V4GaPb (P4/mmm) | HSE | cell volume per atom 14.9 A^3/atom